Simulation summary

| formula | space group | theory | remark | formation energy [eV/atom] |
|---|---|---|---|---|
| Ga7AlP4As4 | R3m | HSE | doubtful: it includes the strain energy of another functional's geometry | -0.5 |